[HSE06 on r²SCAN+rVV10 geometries] isolated slab of 6 cation layers cleaved from bulk rutile TiO2 (P42/mnm) along the (100) plane, clean surface (remark: not checked against measurements): surface energy (mean of both faces) = 0.8 J/m², magnitude of the difference between its faces' vacuum levels = 0.00 eV
[r²SCAN+rVV10//rev-vdW-DF2] the reaction Ru(C6H6)* + O* → Ru* + cyclo[CH(O)CHCHCHCHCH]* on Ru(10-11) (remark: this method puts whole depositions too far uphill): reaction energy (each species adsorbed separately) = 0.80 eV
[optB86b-vdW on r²SCAN geometries] tantalum nitride (TaN) [P-6m2], Al diffusing by the vacancy mechanism, substitutional on the N site, paired with a N vacancy, chemical potentials limited by the elemental phases or spontaneous vacancy formation, competing compounds neglected (remark: the same calculation in r2SCAN missed its lab check; may not be converged with the cell's size; an upper bound; diffusion in real samples may be far faster): activation energy of diffusion with equilibrium vacancies (Ta-rich) = 5.38 eV, activation energy of diffusion with equilibrium vacancies (N-rich) = 8.05 eV
[HISS] oxygen vacancy (V_O) close to the interface between amorphous SiO2 and amorphous InGaZnO4 (model 2), 1.8 Å into the amorphous SiO2 from interface 1, total charge +1, reaction: among the atoms of Si-H-Si, a step that breaks In-O, In-O, Zn-O, O-Si and Si-H and forms In-O, In-O, Si-Si and O-H (remark: one path at one site in one model; a more direct path may be much lower; more than one step, with one saddle converged; not checked against measurements): forward barrier = 3.86 eV
[r²SCAN+rVV10] antipolar orthorhombic ZrO2 (space group Pbca) in which yttrium and gallium substitute for 3.12% and 3.12% of the cations, respectively, and 1.56% of the oxygen sites are left empty to compensate, σ = 0, single SQS configuration, Zr30YGaO63: volume per cation site = 33.73 Å³
[DFT-r2SCAN] 2H-MoS2 [P63/mmc], interstitial H, 2H polytype, at the measured lattice, charge 0, Cs symmetry, atom: the defect's H, with 1 S as neighbours: single-atom (Einstein) wavenumber (stiffest axis, with all other atoms held) = 2062 cm-1, single-atom (Einstein) wavenumber (middle axis, with all other atoms held) = 615 cm-1, single-atom (Einstein) wavenumber (softest axis, with all other atoms held) = 521 cm-1
[harmonic transition-state theory on RPBE//rev-vdW-DF2] *AlH2(CH3) → *AlH(CH3) + *H on Al3Ti(110) (Al-terminated): log10 of the forward rate constant in s⁻¹ (200 °C) = 9.9, log10 of the forward rate constant in s⁻¹ (300 °C) = 10.6, log10 of the forward rate constant in s⁻¹ (400 °C) = 11.1, log10 of the backward rate constant in s⁻¹ (300 °C, per site at unit coverages) = 11.1, log10 of the reaction probability per collision from the gas (300 °C) = 0.0
[PBEsol ΔSCF on r²SCAN+rVV10 geometries] amorphous InGaZnO4 surface at a coverage of 6.9 OH per nm², surface Ga atom (bonded to 3 O, and to F of the adsorbate; 1.2 Å below the adsorbate-free surface's top heavy atom) beside reacted HF (split into F (on Ga) and H (on O)), coverage = 0.86/nm2 (remark: its lab check passed, but had no case like this; one small patch, and a learned potential made the glass; the surface is metastable, as it has a lower form; its calibration, in a metal, may not carry over; other products may be lower): core-level Ga 2p3/2 binding energy (from the vacuum level of the adsorbate-free surface, calibrated to one measured line) = 1122.12 eV